DFT results

compound & space group & theory & remark & E$_{mix}$ (ref. Ba$_3$Ta$_2$O$_8$ and Ca$_3$Ta$_2$O$_8$, both R-3m) [meV atom⁻¹] \\
\hline
Ba2CaTa2O8 & R-3m & WC & doubtful: the cell and its end members may not have kept one structure & 53.31 \\